Relaxed structures from a DFT study of an As vacancy near the interface of pseudomorphic In0.5Ga0.5P on GaAs(001)

They can include metastable forms and reference structures, such as a clean host or a free molecule. Learned potentials proposed many of the starting structures, and made any amorphous part.

A periodic cell (As47Ga76In20P48, charge -2, net moment 1 μB), relaxed in r2SCAN:
191
Lattice="11.3359 0 0 0 11.3359 0 0 0 33.8213" pbc="T T T"
Ga 2.827 2.846 0.631
Ga 8.494 2.845 0.63
Ga 2.827 8.514 0.629
Ga 8.495 8.513 0.63
Ga 5.661 0.011 0.663
Ga 11.329 0.011 0.663
Ga 5.661 5.679 0.663
Ga 11.329 5.679 0.663
As 1.395 1.454 2.066
As 7.063 1.454 2.065
As 4.252 4.246 2.066
As 9.919 4.245 2.065
As 1.395 7.123 2.064
As 7.063 7.122 2.066
As 4.251 9.913 2.066
As 9.919 9.913 2.066
Ga 2.824 0.019 3.468
Ga 8.492 0.019 3.467
Ga 5.658 2.853 3.508
Ga 11.324 2.853 3.509
Ga 2.824 5.689 3.466
Ga 8.492 5.686 3.468
Ga 5.658 8.521 3.508
Ga 11.326 8.521 3.508
As 4.232 1.433 4.903
As 9.899 1.433 4.904
As 1.406 4.287 4.9
As 7.076 4.281 4.904
As 4.232 7.102 4.904
As 9.901 7.101 4.902
As 1.408 9.95 4.904
As 7.076 9.951 4.902
Ga 5.654 0.027 6.333
Ga 11.323 0.027 6.333
Ga 2.818 2.865 6.325
Ga 8.487 2.86 6.333
Ga 5.654 5.694 6.333
Ga 11.322 5.697 6.335
Ga 2.821 8.529 6.332
Ga 8.489 8.529 6.328
As 7.064 1.449 7.747
As 1.397 1.456 7.738
As 4.231 4.281 7.741
As 9.903 4.28 7.743
As 1.399 7.12 7.747
As 7.07 7.117 7.74
As 9.903 9.947 7.742
As 4.234 9.952 7.745
Ga 2.816 0.047 9.172
Ga 8.487 0.032 9.175
Ga 5.643 2.868 9.176
Ga 11.319 2.869 9.178
Ga 2.815 5.699 9.179
Ga 8.486 5.701 9.176
Ga 5.652 8.532 9.17
Ga 11.321 8.541 9.181
As 4.221 1.466 10.596
As 9.898 1.457 10.584
As 1.4 4.28 10.59
As 7.056 4.287 10.578
As 4.232 7.125 10.579
As 9.912 7.113 10.584
As 1.392 9.983 10.58
As 7.066 9.95 10.578
Ga 5.647 0.039 12.006
Ga 11.32 0.063 12.039
Ga 8.476 2.875 12.012
Ga 5.638 5.7 12.02
Ga 11.329 5.698 12.035
Ga 8.491 8.534 12.008
Ga 2.81 8.558 11.996
Ga 2.805 2.879 12.057
As 7.06 1.448 13.419
As 9.876 4.292 13.419
As 7.08 7.107 13.405
As 1.41 7.154 13.4
As 4.224 9.973 13.414
As 9.897 9.962 13.413
As 1.365 1.497 13.486
As 4.195 4.334 13.456
Ga 5.636 2.888 14.823
Ga 11.258 8.483 14.847
Ga 5.683 8.555 14.799
Ga 2.788 0.028 14.872
Ga 8.477 0.021 14.858
Ga 8.526 5.745 14.891
Ga 2.796 5.8 14.941
Ga 11.253 2.929 14.961
As 7.093 4.231 16.233
As 4.318 7.186 16.238
As 1.403 9.874 16.24
As 7.092 9.899 16.241
As 9.875 1.423 16.265
As 4.218 1.484 16.25
Ga 1.37 4.396 16.31
As 10.084 6.951 16.316
Ga 5.654 0 17.641
Ga 5.683 5.673 17.61
Ga 8.583 8.417 17.608
Ga 11.333 11.32 17.626
Ga 8.511 2.854 17.747
Ga 2.824 8.463 17.724
Ga 2.789 2.86 17.761
P 9.936 4.39 18.797
P 1.475 6.822 18.755
P 7.167 6.981 18.944
P 9.885 9.953 18.946
P 1.449 1.309 18.997
P 7.133 1.3 18.962
P 4.234 4.341 18.981
P 4.195 10.006 18.959
In 0.079 8.345 20.213
In 11.26 2.888 20.296
Ga 8.563 5.57 20.297
Ga 2.828 5.718 20.33
In 5.685 8.482 20.337
In 5.686 2.808 20.377
Ga 2.823 11.303 20.402
Ga 8.522 11.299 20.37
P 1.554 4.228 21.747
P 9.804 7.064 21.735
P 4.112 1.416 21.798
P 9.798 1.414 21.781
P 7.235 4.221 21.792
P 4.141 7.091 21.794
P 1.527 9.826 21.753
P 7.225 9.882 21.788
In 0.009 5.65 23.147
In 0.007 11.294 23.144
Ga 2.816 2.835 23.191
Ga 8.509 2.808 23.202
In 5.681 5.648 23.175
Ga 2.84 8.483 23.198
Ga 8.531 8.465 23.173
In 5.674 11.317 23.178
P 1.529 1.391 24.605
P 7.203 1.399 24.629
P 4.13 4.241 24.62
P 9.811 4.24 24.616
P 1.535 7.064 24.619
P 7.219 7.069 24.617
P 4.133 9.907 24.624
P 9.806 9.899 24.614
In 0.003 2.815 26.027
In 5.666 2.824 26.035
Ga 2.834 5.657 26.026
Ga 8.512 5.654 26.023
In 0.005 8.487 26.032
In 5.677 8.486 26.028
Ga 2.834 11.329 26.023
Ga 8.506 11.316 26.023
P 4.131 1.401 27.465
P 9.801 1.397 27.462
P 1.531 4.248 27.461
P 7.202 4.254 27.462
P 4.135 7.068 27.462
P 9.804 7.067 27.465
P 1.533 9.922 27.462
P 7.202 9.918 27.464
Ga 2.832 2.83 28.857
Ga 8.501 2.828 28.853
In 0.001 5.66 28.902
In 5.669 5.663 28.901
Ga 2.836 8.499 28.853
Ga 8.503 8.495 28.856
In 0 11.331 28.902
In 5.668 11.33 28.901
P 1.543 1.442 30.308
P 7.211 1.441 30.306
P 4.116 4.227 30.307
P 9.783 4.225 30.307
P 1.546 7.11 30.305
P 7.212 7.109 30.308
P 4.116 9.895 30.308
P 9.784 9.894 30.308
Ga 2.83 0.004 31.702
Ga 8.498 0.003 31.701
In 5.665 2.837 31.745
In 11.332 2.837 31.746
Ga 2.831 5.672 31.701
Ga 8.498 5.67 31.702
In 5.665 8.505 31.745
In 11.334 8.504 31.744
P 4.182 1.336 33.154
P 9.85 1.336 33.154
P 1.471 4.349 33.154
P 7.138 4.349 33.154
P 4.183 7.004 33.154
P 9.851 7.003 33.153
P 1.471 10.017 33.153
P 7.139 10.017 33.154

A periodic cell (As47Ga76In20P48, charge -2, net moment 1 μB), relaxed in r2SCAN:
191
Lattice="11.3359 0 0 0 11.3359 0 0 0 33.8213" pbc="T T T"
Ga 2.845 2.826 0.63
Ga 8.513 2.826 0.63
Ga 2.846 8.494 0.63
Ga 8.514 8.493 0.63
Ga 0.012 5.66 0.664
Ga 5.68 5.66 0.663
Ga 0.011 11.328 0.663
Ga 5.679 11.328 0.663
As 1.421 1.427 2.066
As 7.089 1.427 2.066
As 4.279 4.219 2.065
As 9.945 4.218 2.066
As 1.422 7.096 2.066
As 7.089 7.095 2.066
As 4.277 9.887 2.066
As 9.946 9.886 2.065
Ga 0.019 2.822 3.508
Ga 5.686 2.824 3.507
Ga 2.854 5.658 3.466
Ga 8.52 5.657 3.467
Ga 0.018 8.492 3.507
Ga 5.686 8.492 3.508
Ga 2.852 11.325 3.467
Ga 8.52 11.325 3.467
As 4.269 1.396 4.901
As 9.936 1.394 4.903
As 1.448 4.244 4.899
As 7.112 4.245 4.903
As 4.27 7.064 4.903
As 9.937 7.063 4.902
As 1.443 9.913 4.903
As 7.112 9.913 4.901
Ga 2.861 2.821 6.329
Ga 8.527 2.821 6.329
Ga 0.029 5.652 6.326
Ga 5.694 5.655 6.334
Ga 2.858 8.489 6.329
Ga 8.527 8.489 6.327
Ga 0.024 11.322 6.334
Ga 5.693 11.323 6.329
As 1.445 1.404 7.74
As 7.111 1.402 7.74
As 4.281 4.233 7.743
As 9.955 4.231 7.736
As 1.445 7.066 7.739
As 7.117 7.069 7.743
As 4.28 9.904 7.739
As 9.948 9.898 7.744
Ga 0.033 2.818 9.175
Ga 5.701 2.819 9.177
Ga 2.862 5.649 9.176
Ga 8.546 5.651 9.169
Ga 0.031 8.477 9.173
Ga 5.697 8.486 9.168
Ga 2.865 11.323 9.173
Ga 8.531 11.321 9.171
As 4.275 1.412 10.583
As 9.954 1.398 10.579
As 1.444 4.234 10.587
As 7.142 4.227 10.575
As 4.288 7.068 10.575
As 9.963 7.058 10.594
As 1.451 9.891 10.573
As 7.115 9.899 10.576
Ga 2.86 2.829 12.037
Ga 8.555 2.817 12.032
Ga 0.043 5.64 12.049
Ga 5.72 5.646 11.99
Ga 2.865 8.476 12.015
Ga 8.538 8.482 12.008
Ga 0.036 11.31 12.004
Ga 5.697 11.325 12.002
As 1.452 1.369 13.415
As 7.122 1.393 13.41
As 4.321 4.247 13.399
As 1.494 7.033 13.447
As 7.132 7.056 13.412
As 4.273 9.917 13.402
As 9.95 9.899 13.416
As 9.988 4.204 13.474
Ga 5.645 2.752 14.847
Ga 0.053 8.474 14.819
Ga 5.719 8.519 14.797
Ga 2.913 0.026 14.889
Ga 0.068 2.741 14.94
Ga 2.971 5.648 14.931
Ga 8.525 5.62 14.87
Ga 8.517 11.309 14.857
Ga 1.526 4.22 16.244
As 7.049 4.224 16.24
As 9.968 7.069 16.243
As 4.346 7.162 16.242
As 1.409 9.915 16.231
As 7.069 9.918 16.243
As 9.91 1.377 16.266
As 4.1 1.597 16.314
Ga 5.577 0.087 17.573
Ga 2.841 8.519 17.644
Ga 8.484 2.828 17.66
Ga 0.016 5.636 17.724
Ga 5.642 5.662 17.697
Ga 8.499 8.491 17.676
Ga 0.015 11.332 17.714
P 1.518 1.384 18.82
P 4.044 4.343 18.781
P 7.092 1.35 18.948
P 4.181 10.028 18.946
P 9.846 4.31 18.995
P 1.484 7.033 18.98
P 7.152 7.003 18.963
P 9.83 9.988 18.963
In 5.528 2.914 20.228
Ga 2.739 0.049 20.307
In 0.054 2.756 20.3
Ga 2.896 5.663 20.337
In 5.652 8.517 20.341
Ga 8.467 0.017 20.373
Ga 8.476 5.654 20.407
In 11.317 8.518 20.38
P 4.089 1.444 21.743
P 9.773 1.444 21.78
P 1.548 4.239 21.753
P 7.149 4.208 21.762
P 4.114 7.121 21.799
P 9.778 7.09 21.804
P 1.542 9.916 21.798
P 7.199 9.909 21.794
In 5.633 0.027 23.148
In 11.315 0.008 23.172
Ga 2.821 2.84 23.178
Ga 8.467 2.833 23.185
In 0.008 5.647 23.167
In 5.654 5.671 23.173
Ga 2.822 8.512 23.213
Ga 8.489 8.504 23.212
P 1.524 1.422 24.619
P 7.182 1.412 24.62
P 9.783 4.249 24.611
P 4.12 4.252 24.622
P 1.526 7.077 24.627
P 7.191 7.08 24.628
P 4.126 9.936 24.625
P 9.793 9.922 24.63
Ga 2.823 0.008 26.027
Ga 8.487 0 26.026
In 5.657 2.837 26.036
In 11.322 2.835 26.03
Ga 2.827 5.664 26.03
Ga 8.498 5.666 26.026
In 5.657 8.509 26.034
In 11.33 8.499 26.038
P 4.128 1.408 27.469
P 9.795 1.404 27.464
P 1.525 4.255 27.466
P 7.198 4.258 27.465
P 4.13 7.074 27.465
P 9.798 7.071 27.468
P 1.53 9.927 27.465
P 7.196 9.925 27.469
In 5.664 0 28.904
Ga 2.829 2.832 28.859
Ga 8.5 2.831 28.857
In 5.667 5.668 28.903
In 11.335 5.665 28.906
Ga 2.833 8.5 28.856
Ga 8.5 8.498 28.858
In 11.333 11.334 28.902
P 1.549 1.435 30.31
P 7.218 1.436 30.309
P 4.122 4.222 30.308
P 9.79 4.22 30.309
P 1.551 7.105 30.309
P 7.219 7.104 30.31
P 4.122 9.889 30.309
P 9.79 9.888 30.309
In 0.004 2.829 31.747
In 5.672 2.83 31.746
Ga 2.84 5.663 31.703
Ga 8.507 5.662 31.703
In 0.005 8.497 31.747
In 5.673 8.498 31.747
Ga 2.838 11.33 31.703
Ga 8.507 11.33 31.703
P 4.199 1.319 33.154
P 9.866 1.319 33.155
P 1.487 4.332 33.155
P 7.155 4.332 33.155
P 4.199 6.987 33.155
P 9.867 6.987 33.155
P 1.487 10 33.155
P 7.155 10 33.155

A periodic cell (As47Ga76In20P48, charge -1), relaxed in r2SCAN:
191
Lattice="11.3359 0 0 0 11.3359 0 0 0 33.8213" pbc="T T T"
Ga 2.831 2.841 0.626
Ga 8.499 2.84 0.626
Ga 2.831 8.508 0.626
Ga 8.5 8.508 0.626
Ga 5.665 0.006 0.659
Ga 11.333 0.005 0.659
Ga 5.665 5.674 0.66
Ga 11.334 5.674 0.658
As 7.066 1.45 2.063
As 1.399 1.451 2.063
As 4.253 4.242 2.065
As 9.924 4.241 2.063
As 1.398 7.119 2.062
As 7.067 7.118 2.063
As 4.255 9.909 2.063
As 9.922 9.909 2.064
Ga 2.827 0.016 3.461
Ga 8.494 0.015 3.462
Ga 5.66 2.849 3.502
Ga 11.329 2.85 3.503
Ga 2.825 5.687 3.462
Ga 8.496 5.682 3.461
Ga 5.661 8.517 3.503
Ga 11.329 8.517 3.502
As 4.234 1.431 4.902
As 9.901 1.431 4.9
As 1.407 4.285 4.901
As 7.079 4.279 4.899
As 4.235 7.1 4.901
As 9.903 7.098 4.9
As 1.411 9.948 4.899
As 7.077 9.948 4.902
Ga 5.654 0.024 6.328
Ga 11.324 0.024 6.322
Ga 2.824 2.866 6.319
Ga 8.489 2.857 6.323
Ga 5.658 5.691 6.323
Ga 11.319 5.692 6.332
Ga 2.823 8.531 6.323
Ga 8.49 8.524 6.321
As 7.067 1.448 7.743
As 1.396 1.459 7.73
As 4.243 4.279 7.741
As 9.891 4.281 7.747
As 1.404 7.117 7.739
As 7.066 7.114 7.739
As 9.904 9.945 7.736
As 4.233 9.951 7.747
Ga 8.482 0.024 9.162
Ga 2.817 0.058 9.159
Ga 5.655 2.866 9.175
Ga 11.315 2.868 9.161
Ga 2.829 5.706 9.164
Ga 8.466 5.697 9.181
Ga 5.651 8.529 9.166
Ga 11.32 8.533 9.16
As 4.231 1.468 10.593
As 9.89 1.458 10.575
As 1.406 4.281 10.564
As 7.032 4.297 10.616
As 4.239 7.122 10.588
As 9.902 7.116 10.571
As 7.064 9.948 10.577
As 1.4 9.972 10.557
Ga 5.653 0.039 12.003
Ga 11.297 0.019 11.984
Ga 2.842 2.924 12.024
Ga 8.458 2.86 12.006
Ga 0.027 5.729 11.982
Ga 8.48 8.525 11.999
Ga 2.823 8.565 11.985
Ga 5.583 5.691 12.084
As 1.451 1.418 13.397
As 7.033 1.468 13.439
As 9.903 4.328 13.397
As 7.095 7.091 13.419
As 1.41 7.168 13.371
As 4.241 9.969 13.417
As 9.876 9.968 13.409
As 4.093 4.365 13.55
Ga 11.093 2.617 14.605
Ga 8.456 0.024 14.848
Ga 5.57 2.888 14.841
Ga 5.687 8.538 14.799
Ga 11.266 8.492 14.798
Ga 2.839 0.016 14.907
Ga 8.523 5.726 14.917
Ga 2.537 5.77 15.084
As 7.074 4.227 16.231
As 4.299 7.138 16.2
As 1.411 9.859 16.224
As 7.086 9.905 16.249
As 9.911 1.42 16.295
As 4.123 1.565 16.308
As 10.132 6.939 16.288
Ga 0.996 5.202 17.114
Ga 5.632 0.054 17.624
Ga 5.664 5.674 17.616
Ga 8.589 8.403 17.612
Ga 0.041 11.289 17.649
Ga 8.524 2.898 17.729
Ga 2.487 3.024 17.714
Ga 2.908 8.499 17.669
P 10.001 4.383 18.804
P 1.581 6.888 18.832
P 7.163 1.317 18.938
P 4.2 4.317 18.933
P 7.175 6.969 18.93
P 9.879 9.951 18.928
P 1.449 1.279 19.013
P 4.228 10.012 18.961
In 0.032 8.362 20.243
In 5.669 2.807 20.337
In 11.275 2.84 20.325
Ga 8.577 5.579 20.292
In 5.709 8.476 20.337
Ga 2.901 5.667 20.378
Ga 2.835 11.29 20.4
Ga 8.521 11.301 20.367
P 1.564 4.211 21.749
P 9.806 7.045 21.745
P 1.544 9.8 21.742
P 4.127 1.405 21.784
P 9.795 1.396 21.789
P 7.243 4.204 21.755
P 4.168 7.087 21.798
P 7.237 9.879 21.783
In 0.021 11.276 23.143
Ga 2.835 2.819 23.192
Ga 8.504 2.8 23.199
In 0.023 5.633 23.16
In 5.708 5.631 23.173
Ga 2.848 8.465 23.208
Ga 8.536 8.464 23.183
In 5.681 11.312 23.179
P 1.54 1.378 24.596
P 7.207 1.392 24.626
P 4.146 4.231 24.611
P 9.813 4.227 24.608
P 1.544 7.051 24.62
P 7.228 7.06 24.613
P 4.141 9.897 24.617
P 9.818 9.889 24.612
In 0.01 2.802 26.022
In 5.672 2.815 26.041
Ga 2.846 5.642 26.027
Ga 8.521 5.645 26.025
In 0.014 8.477 26.038
In 5.683 8.477 26.029
Ga 2.842 11.318 26.023
Ga 8.514 11.31 26.023
P 4.136 1.39 27.462
P 9.809 1.388 27.457
P 1.538 4.236 27.453
P 7.209 4.247 27.458
P 4.143 7.058 27.457
P 9.812 7.057 27.463
P 1.541 9.915 27.459
P 7.209 9.911 27.457
Ga 2.837 2.82 28.855
Ga 8.508 2.821 28.851
In 0.01 5.649 28.9
In 5.676 5.655 28.902
Ga 2.843 8.49 28.852
Ga 8.509 8.488 28.854
In 0.007 11.322 28.902
In 5.675 11.321 28.9
P 1.548 1.435 30.305
P 7.217 1.435 30.301
P 4.121 4.219 30.302
P 9.789 4.217 30.303
P 1.551 7.102 30.3
P 7.218 7.103 30.304
P 4.122 9.887 30.304
P 9.789 9.887 30.303
In 0.002 2.83 31.744
In 5.67 2.83 31.742
Ga 2.837 5.665 31.699
Ga 8.504 5.664 31.699
In 0.004 8.497 31.741
In 5.671 8.498 31.744
Ga 2.836 11.333 31.7
Ga 8.503 11.333 31.698
P 4.187 1.33 33.151
P 9.854 1.329 33.152
P 1.476 4.344 33.15
P 7.143 4.343 33.151
P 4.187 6.998 33.152
P 9.855 6.998 33.15
P 1.475 10.011 33.15
P 7.143 10.011 33.151

A periodic cell (As47Ga76In20P48, charge -1), relaxed in r2SCAN:
191
Lattice="11.3359 0 0 0 11.3359 0 0 0 33.8213" pbc="T T T"
Ga 2.826 2.839 0.625
Ga 8.493 2.839 0.625
Ga 2.826 8.507 0.626
Ga 8.495 8.507 0.625
Ga 5.66 0.005 0.658
Ga 11.328 0.005 0.659
Ga 5.661 5.673 0.658
Ga 11.328 5.673 0.658
As 1.391 1.452 2.062
As 7.059 1.451 2.062
As 4.248 4.242 2.062
As 9.915 4.242 2.061
As 1.392 7.118 2.061
As 7.06 7.119 2.061
As 4.248 9.91 2.062
As 9.916 9.909 2.062
Ga 2.82 0.017 3.461
Ga 8.487 0.016 3.461
Ga 5.652 2.849 3.501
Ga 11.319 2.852 3.502
Ga 2.819 5.684 3.461
Ga 8.487 5.684 3.461
Ga 5.654 8.519 3.501
Ga 11.322 8.517 3.501
As 4.224 1.433 4.9
As 9.892 1.434 4.899
As 1.396 4.286 4.9
As 7.068 4.282 4.897
As 4.225 7.101 4.898
As 9.893 7.102 4.899
As 1.401 9.95 4.897
As 7.068 9.952 4.899
Ga 5.647 0.03 6.326
Ga 11.315 0.027 6.322
Ga 2.805 2.861 6.318
Ga 8.476 2.861 6.321
Ga 5.646 5.695 6.321
Ga 11.314 5.702 6.33
Ga 2.813 8.53 6.32
Ga 8.482 8.532 6.32
As 1.388 1.448 7.738
As 7.054 1.455 7.744
As 4.215 4.287 7.73
As 9.892 4.282 7.735
As 1.385 7.135 7.745
As 7.057 7.121 7.733
As 4.223 9.953 7.738
As 9.892 9.957 7.737
Ga 2.808 0.037 9.168
Ga 8.48 0.042 9.168
Ga 5.621 2.874 9.158
Ga 11.299 2.862 9.164
Ga 2.8 5.708 9.159
Ga 8.477 5.709 9.156
Ga 5.645 8.543 9.158
Ga 11.311 8.564 9.177
As 4.213 1.46 10.587
As 9.883 1.462 10.592
As 1.387 4.28 10.564
As 7.044 4.289 10.556
As 4.211 7.14 10.569
As 9.894 7.133 10.566
As 1.367 10.008 10.608
As 7.055 9.961 10.574
Ga 5.638 0.041 12.005
Ga 2.75 2.839 12.017
Ga 8.453 2.881 12.005
Ga 5.658 5.734 11.969
Ga 11.273 5.666 11.975
Ga 2.806 8.584 11.989
Ga 8.484 8.555 11.996
Ga 11.32 0.129 12.089
As 7.049 1.447 13.426
As 4.25 4.249 13.375
As 9.844 4.306 13.394
As 1.339 7.142 13.371
As 7.054 7.139 13.398
As 4.186 10.011 13.43
As 9.9 9.965 13.413
As 1.321 1.607 13.565
Ga 3.07 5.972 14.557
Ga 8.511 5.766 14.842
Ga 5.661 8.587 14.784
Ga 8.501 0.046 14.854
Ga 2.771 0.112 14.883
Ga 5.633 2.844 14.878
Ga 11.24 8.505 14.874
Ga 0.008 3.28 15.098
As 9.972 1.47 16.202
As 7.119 4.226 16.218
As 1.399 9.898 16.226
As 7.059 9.941 16.239
As 4.107 1.592 16.324
As 10.057 6.952 16.301
As 4.307 7.132 16.256
Ga 0.576 4.71 17.334
Ga 5.591 0.045 17.62
Ga 11.333 0.004 17.63
Ga 5.716 5.617 17.634
Ga 8.564 8.446 17.578
Ga 8.522 2.766 17.666
Ga 2.784 8.458 17.677
Ga 2.587 3.095 17.816
P 9.982 4.234 18.842
P 1.473 6.793 18.776
P 7.14 1.282 18.948
P 7.191 6.978 18.915
P 4.199 9.954 18.935
P 9.88 9.954 18.921
P 1.485 1.27 18.997
P 4.274 4.335 19.01
In 0.057 8.364 20.215
Ga 8.611 5.622 20.281
In 5.7 8.459 20.332
In 5.713 2.792 20.378
In 11.327 2.756 20.389
Ga 2.87 5.69 20.353
Ga 2.844 11.264 20.389
Ga 8.519 11.273 20.363
P 7.302 4.209 21.747
P 9.836 7.058 21.742
P 1.547 9.796 21.744
P 4.135 1.387 21.781
P 9.786 1.359 21.809
P 1.578 4.206 21.755
P 4.154 7.08 21.793
P 7.23 9.86 21.782
In 5.718 5.623 23.147
Ga 2.847 2.805 23.191
Ga 8.528 2.798 23.213
In 0.032 5.625 23.161
Ga 2.852 8.464 23.209
Ga 8.534 8.452 23.181
In 0.026 11.253 23.159
In 5.685 11.3 23.183
P 1.545 1.371 24.597
P 7.214 1.387 24.623
P 4.163 4.222 24.6
P 9.829 4.223 24.619
P 1.55 7.046 24.62
P 7.228 7.047 24.608
P 4.144 9.891 24.622
P 9.817 9.872 24.617
In 0.021 2.794 26.03
In 5.678 2.807 26.041
Ga 2.858 5.636 26.018
Ga 8.522 5.638 26.026
In 0.017 8.464 26.043
In 5.688 8.467 26.029
Ga 2.845 11.312 26.026
Ga 8.518 11.303 26.022
P 4.139 1.386 27.462
P 9.812 1.382 27.457
P 1.549 4.234 27.452
P 7.211 4.241 27.459
P 9.811 7.049 27.466
P 4.146 7.051 27.456
P 1.542 9.909 27.459
P 7.21 9.905 27.456
Ga 2.842 2.816 28.857
Ga 8.511 2.815 28.852
In 0.014 5.642 28.899
In 5.678 5.649 28.903
Ga 2.844 8.484 28.851
Ga 8.509 8.484 28.855
In 0.008 11.316 28.904
In 5.676 11.315 28.9
P 1.548 1.432 30.303
P 7.217 1.431 30.3
P 4.121 4.216 30.304
P 9.79 4.213 30.302
P 1.55 7.098 30.299
P 7.217 7.1 30.303
P 4.121 9.883 30.302
P 9.788 9.883 30.304
In 0.001 2.826 31.745
In 5.67 2.826 31.742
Ga 2.835 5.662 31.699
Ga 8.503 5.661 31.698
In 0.002 8.493 31.741
In 5.669 8.495 31.744
Ga 2.834 11.329 31.699
Ga 8.501 11.33 31.699
P 1.472 4.342 33.149
P 7.14 4.342 33.149
P 9.852 6.996 33.149
P 1.471 10.009 33.149
P 7.139 10.01 33.15
P 4.183 1.329 33.15
P 9.85 1.328 33.151
P 4.183 6.997 33.151

A periodic cell (As47Ga76In20P48, charge -1), relaxed in r2SCAN:
191
Lattice="11.3359 0 0 0 11.3359 0 0 0 33.8213" pbc="T T T"
Ga 2.838 2.841 0.631
Ga 8.508 2.842 0.634
Ga 2.838 8.51 0.632
Ga 8.506 8.509 0.631
Ga 0.004 0.01 0.666
Ga 5.671 0.008 0.664
Ga 0.003 5.677 0.663
Ga 5.672 5.677 0.664
As 7.079 1.449 2.064
As 1.413 1.452 2.069
As 4.268 4.24 2.064
As 9.938 4.243 2.068
As 1.41 7.119 2.064
As 7.079 7.119 2.067
As 4.268 9.909 2.067
As 9.935 9.909 2.064
Ga 2.848 0.02 3.471
Ga 8.515 0.019 3.466
Ga 0.018 2.86 3.515
Ga 5.682 2.853 3.507
Ga 2.847 5.687 3.463
Ga 8.515 5.689 3.47
Ga 0.013 8.523 3.507
Ga 5.681 8.522 3.512
As 4.264 1.433 4.905
As 9.928 1.434 4.899
As 1.445 4.29 4.913
As 7.104 4.28 4.903
As 4.257 7.096 4.902
As 9.93 7.104 4.905
As 1.434 9.95 4.903
As 7.105 9.951 4.907
Ga 0.022 0.038 6.328
Ga 5.692 0.033 6.337
Ga 2.867 2.868 6.337
Ga 8.526 2.864 6.327
Ga 0.026 5.711 6.339
Ga 5.685 5.694 6.33
Ga 2.85 8.527 6.326
Ga 8.526 8.536 6.333
As 1.438 1.459 7.738
As 9.952 4.28 7.734
As 7.104 7.114 7.735
As 4.268 9.947 7.734
As 9.941 9.967 7.746
As 7.115 1.454 7.75
As 4.291 4.279 7.762
As 1.432 7.138 7.763
Ga 2.859 0.04 9.158
Ga 8.539 0.052 9.19
Ga 0.037 2.882 9.178
Ga 5.727 2.873 9.202
Ga 2.849 5.696 9.173
Ga 8.537 5.703 9.153
Ga 5.69 8.536 9.155
Ga 0.029 8.588 9.195
As 4.281 1.443 10.569
As 9.972 1.469 10.607
As 1.444 4.285 10.598
As 7.188 4.275 10.611
As 4.275 7.125 10.561
As 9.928 7.15 10.555
As 1.431 10.031 10.62
As 7.103 9.957 10.57
Ga 5.7 0.038 12.001
Ga 2.857 2.818 12.019
Ga 0.002 5.748 11.976
Ga 5.716 5.702 11.955
Ga 2.853 8.561 11.971
Ga 8.523 8.559 12.002
Ga 0.062 0.153 12.126
Ga 8.63 2.881 12.103
As 4.307 4.281 13.328
As 7.143 1.425 13.424
As 1.456 7.132 13.355
As 7.088 7.123 13.385
As 4.252 9.967 13.402
As 9.932 9.981 13.419
As 10.071 4.348 13.526
As 1.398 1.659 13.608
Ga 2.615 5.403 14.737
Ga 2.774 0.03 14.795
Ga 5.701 2.884 14.754
Ga 8.505 5.716 14.806
Ga 0.001 8.498 14.767
Ga 5.597 8.461 14.799
Ga 8.573 0.067 14.915
Ga 0.596 3.833 15.254
As 10.074 1.606 16.123
As 4.135 6.968 16.118
As 4.275 1.429 16.171
As 7.106 4.222 16.215
As 9.944 7.087 16.224
As 1.391 9.891 16.215
As 7.061 9.875 16.191
Ga 11.262 5.292 17.39
Ga 11.247 0.012 17.531
Ga 5.638 5.651 17.534
Ga 8.512 2.728 17.618
Ga 2.78 8.39 17.588
Ga 8.481 8.476 17.639
Ga 5.644 11.27 17.619
Ga 2.995 2.597 17.842
P 1.387 6.809 18.788
P 7.105 1.275 18.933
P 4.17 4.316 18.921
P 7.097 6.966 18.916
P 4.135 9.931 18.903
P 9.848 9.974 18.924
P 1.412 1.272 18.956
P 9.77 4.271 18.956
In 11.313 8.374 20.235
In 5.647 2.774 20.347
In 11.282 2.817 20.349
Ga 2.759 5.635 20.334
In 5.63 8.465 20.329
Ga 8.444 5.628 20.363
Ga 2.802 11.253 20.371
Ga 8.476 11.286 20.362
P 1.488 9.807 21.733
P 4.08 1.379 21.769
P 9.755 1.386 21.779
P 1.515 4.197 21.776
P 7.163 4.2 21.786
P 4.073 7.053 21.75
P 9.754 7.06 21.756
P 7.181 9.861 21.772
Ga 2.8 2.791 23.2
Ga 8.469 2.795 23.202
In 5.615 5.635 23.177
In 11.3 5.637 23.169
Ga 2.798 8.456 23.187
Ga 8.477 8.464 23.192
In 5.642 11.298 23.177
In 11.307 11.271 23.152
P 1.499 1.364 24.6
P 7.172 1.382 24.619
P 4.096 4.213 24.619
P 9.771 4.219 24.611
P 1.503 7.048 24.614
P 7.17 7.049 24.606
P 4.1 9.879 24.605
P 9.773 9.881 24.614
In 5.645 2.809 26.043
In 11.314 2.8 26.029
Ga 2.805 5.638 26.031
Ga 8.476 5.641 26.024
In 5.646 8.475 26.035
In 11.314 8.475 26.041
Ga 2.811 11.304 26.023
Ga 8.481 11.307 26.028
P 4.111 1.379 27.456
P 9.781 1.382 27.457
P 1.507 4.232 27.457
P 7.181 4.24 27.46
P 4.112 7.049 27.456
P 9.779 7.049 27.457
P 1.513 9.906 27.459
P 7.179 9.906 27.457
Ga 2.819 2.816 28.856
Ga 8.489 2.818 28.857
In 5.654 5.655 28.907
In 11.32 5.651 28.905
Ga 2.821 8.485 28.857
Ga 8.487 8.486 28.856
In 5.654 11.322 28.906
In 11.323 11.322 28.907
P 1.536 1.431 30.304
P 7.204 1.431 30.303
P 4.107 4.212 30.302
P 9.775 4.213 30.304
P 1.535 7.098 30.301
P 7.203 7.099 30.304
P 4.107 9.881 30.303
P 9.775 9.881 30.302
In 5.666 2.833 31.749
In 11.333 2.833 31.749
Ga 2.83 5.664 31.703
Ga 8.497 5.665 31.703
In 5.665 8.501 31.749
In 11.333 8.501 31.748
Ga 2.83 11.332 31.703
Ga 8.498 11.333 31.703
P 4.188 1.327 33.151
P 9.856 1.329 33.152
P 1.476 4.342 33.153
P 7.145 4.342 33.154
P 4.187 6.996 33.151
P 9.855 6.996 33.151
P 1.476 10.011 33.153
P 7.144 10.01 33.152
